Crystal & Symmetry & Method & Unit cell dimension a [Å] & Unit cell dimension b [Å] & Lattice parameter c [Å] & β (conventional cell) [deg] \\
\hline
monoclinic GaInCu$_{2}$Se$_{2}$Te$_{2}$ & #5 & r2SCAN meta-GGA & 8.379 & 11.81 & 5.924 & 134.9 \\